TiPdS2 (P-6m2) | DFT-r2SCAN | electronic DOS in a window of about ±0.2 eV centered on the Fermi energy 0.870 states/eV per atom | mean carrier speed at the Fermi energy 2.277 10⁵ m/s | ħω_p (directional average) 3.093 eV | in-plane Drude plasma frequency 2.632 eV | ħω_p,c 3.853 eV | product of resistivity and electron mean free path, averaged over directions 15.33 10⁻¹⁶ Ω m²